Computed values

LaCoGe3 (I4mm) was studied in HSE, where its calculated VBM–CBM gap equals 0.00 eV. Experiment gives it a band gap of 0 eV (a metal, no gap).
A nanosheet of HfZrTaS6 (P312) (2 layers) was studied in rev-vdW-DF2, where its calculated VBM–CBM gap equals 0.00 eV.
TiCuB (Cmcm) was studied in HSE, where its calculated VBM–CBM gap equals 0.00 eV.
Within r2SCAN-L, Nb2Se (P4/nmm) is found to have a calculated VBM–CBM gap of 0.00 eV.
Within DD-r2SCANH, ordered AgTe0.25Se0.25S1.5 (P1) is found to have a calculated VBM–CBM gap of 2.51 eV.
Within HSE, YLuS3 (Cmcm) is found to have a calculated VBM–CBM gap of 1.59 eV.
TiNbAl (P63/mmc) was studied in GGA-PBEsol, where its calculated VBM–CBM gap equals 0.00 eV.
Within HSE, the (10-10) surface of NaGeSb (P63mc) (7.0 Å film) is found to have a calculated VBM–CBM gap of 0.73 eV.
The (010) surface of CoCu5Al4 (C2/m) (4.0 Å film) was studied in HSE, where its calculated VBM–CBM gap equals 0.00 eV.
Within HSE, ZrTiCoPd(110) (P4mm) (8.3 Å film) is found to have a calculated VBM–CBM gap of 0.00 eV.
ordered K1.5Rb0.5CuAuCl2Br4 (P-4m2) was studied in TASK, where its calculated VBM–CBM gap equals 0.56 eV.
Pd3CoPtNi7 (Pmm2) was studied in GGA-PBEsol, where its calculated VBM–CBM gap equals 0.00 eV.
V2Pt3Se5Te5 (Cm) was studied in HISS, where its calculated VBM–CBM gap equals 0.00 eV.
Within HSE, the (101) surface of Nb5AlSn2 (I4/mcm) (4.6 Å film) is found to have a calculated VBM–CBM gap of 0.00 eV.
BaSe2S (P-421m) was studied in HSE03, where its calculated VBM–CBM gap equals 1.76 eV.
Within GGA-PBEsol, the (110) surface of Heusler ScPd2In (Fm-3m) (4.6 Å film) is found to have a calculated VBM–CBM gap of 0.00 eV.
Cs3K2AuAs2(11-20) (R-3m) (6.0 Å film) was studied in HSE (remark: doubtful: the result may have an error that comes from the set-up or the analysis), where its calculated VBM–CBM gap equals 0.16 eV.
Within HSEsol, BaPd5Ga2(010) (Immm) (10.6 Å film) is found to have a calculated VBM–CBM gap of 0.00 eV.
ordered Sr0.5Ca0.5ZrO3 (I-42m) was studied in TM, where its calculated VBM–CBM gap equals 3.85 eV.
Hf2Zr4Pt3AuNi2Al6 (Cm) was studied in HSE, where its calculated VBM–CBM gap equals 0.00 eV.
Zr2Co2Al(100) (Immm) (4.0 Å film) was studied in HSE, where its calculated VBM–CBM gap equals 0.00 eV.
Within r2SCAN+D3(BJ)-ATM, SrAuBi(11-20) (P-6m2) (14.3 Å film) is found to have a calculated VBM–CBM gap of 0.00 eV.
Within HSE, a (010)-oriented film of Ba3IrO6 (about 12 Å thick (on the ordered crystal's own axes), with Se for the outermost O) (remark: doubtful) is found to have a calculated VBM–CBM gap of 0.21 eV.
AuGaS2(010) (Cc) (8.4 Å film) was studied in HISS, where its calculated VBM–CBM gap equals 3.06 eV.
Within HSE, ordered Cs0.5Rb0.5NaSe (P4mm) is found to have a calculated VBM–CBM gap of 2.89 eV.
Within DFT-LDA, Au2CuAgGe8P8 (P2) is found to have a calculated VBM–CBM gap of 0.00 eV.
Within r²SCAN, RbMnP(101) (P4/nmm) (14.5 Å film) is found to have a calculated VBM–CBM gap of 0.00 eV.
Cs2AgCuO4(010) (Amm2) (7.8 Å film) was studied in HSE, where its calculated VBM–CBM gap equals 2.51 eV.
KNa2NiO2 (I4/mmm) was studied in HSE (remark: doubtful), where its calculated VBM–CBM gap equals 2.79 eV.
Sr2Pd2In3(001) (C2/m) (20.9 Å film) was studied in HSEsol, where its calculated VBM–CBM gap equals 0.00 eV.
Within HISS, Li2ZnGeO4(010) (Pmn21) (11.0 Å film) is found to have a calculated VBM–CBM gap of 6.06 eV.
Y2LuScO6(11-20) (P-6m2) (3.6 Å film) was studied in HSEsol+SOC, where its calculated VBM–CBM gap equals 4.62 eV.